Calculated properties

Zr4NbZn5(110) surface (P4/mmm), thickness t = 9.5 Å; r²SCAN+SOC; WF: 4.18 eV
La2Au(001) surface (Pnma), thickness t = 14.1 Å; DFT-r2SCAN; WF: 2.54 eV
SrCa2In2Ge(010) surface (Cmcm), thickness t = 5.8 Å; DFT-r2SCAN; WF: 2.78 eV
Ti2TaCu6(10-10) surface (P6/mmm), thickness t = 12.6 Å; r²SCAN+SOC; WF: 4.70 eV
Mg2Ni3P (P63/mmc), (10-10) surface, 12.7 Å film; DFT-r2SCAN; WF: 4.07 eV
Sc2VC2 (C2/c), (010) surface, 19.3 Å film; DFT-PBEsol; WF: 2.91 eV
MgRh2Zn2, (100)-oriented film, ~14 Å thick, indexed on the ordered crystal's axes, outermost Zn replaced by Cd; DFT-r2SCAN; WF: 4.13 eV
Sr2PdCuAs4, (110)-oriented film, ca. 8 Å thick, in the ordered crystal's own setting; optB88-vdW; WF: 3.93 eV
B1 ThC(001) surface, thickness t = 10.6 Å; DFT-r2SCAN; WF: 2.88 eV
ScAuAg(110) surface (I4mm), thickness t = 9.9 Å; r²SCAN+SOC; WF: 4.12 eV
BaAgSb, (100) film, about 7 Å thick (on the ordered crystal's own axes); HISS; WF: 3.42 eV
K5CuSb2(10-10) surface (R-3m), thickness t = 5.1 Å; DFT-PBEsol; WF: 1.93 eV
YSc2Ir3(110) surface (P4/mmm), thickness t = 4.6 Å; DFT-HSE06; WF: 3.83 eV
TaNb2O6(001) surface (P42/mnm), thickness t = 8.7 Å; DFT-PBEsol; WF: 3.35 eV
LaNiGe3 (I4mm), (100) surface, 6.6 Å film; DFT-PBEsol; WF: 3.97 eV
TaAs(10-10) surface (P63/mmc), thickness t = 8.7 Å; DFT-PBEsol; WF: 4.39 eV
Ca4Al2N(110) surface (I41/amd), thickness t = 5.1 Å; DFT (LDA) (remark: doubtful); WF: 2.29 eV
MnFe2Ni2 (P4/mmm), (110) surface, 5.2 Å film; DFT-PBEsol (remark: doubtful); WF: 4.65 eV
Pt3Cu(10-10) surface (R-3m), thickness t = 3.9 Å; DFT-HSE06; WF: 5.57 eV
Fe2CuAl3, (110)-oriented film, thickness ≈ 8 Å, Ag substituted for the outermost Cu; DFT-PBEsol; WF: 4.81 eV
ZrNb3N4(11-20) surface (P-6m2), thickness t = 6.0 Å; DFT-PBEsol; WF: 3.84 eV
Hf4NbN5(001) surface (I4/m), thickness t = 9.0 Å; DFT-PBEsol; WF: 2.38 eV
Ti3In2Se6(010) surface (C2/m), thickness t = 10.6 Å; GAM; WF: 4.16 eV
FeTaTe3 (P21/m), isolated sheet, 2-layer; BEEF-vdW; WF: 4.96 eV
TaMoS2Se2 (P2/m), sheet, 2 layers; r²SCAN+SOC; WF: 5.60 eV
LaCu2P2(100) surface (P4/nmm), thickness t = 8.4 Å; DFT-HSE06; WF: 4.01 eV
PtCu(110) surface (Pmc21), thickness t = 11.4 Å; DFT-HSE06; WF: 4.90 eV
Co3PtCu3(11-20) surface (R3m), thickness t = 6.4 Å; DFT-r2SCAN; WF: 4.56 eV
MgZrPdAg (F-43m), (110) surface, 9.3 Å film; DFT-HSE06; WF: 3.77 eV
BaRh4Sn6 (I-42m), (001) surface, 14.4 Å film; optB88-vdW; WF: 4.24 eV
Y3CBi(10-10) surface (P63/mmc), thickness t = 5.8 Å; DFT-HSE06; WF: 3.52 eV
ZrTaC2(001) surface (P4/nmm), thickness t = 9.1 Å; DFT-r2SCAN (remark: doubtful); WF: 3.15 eV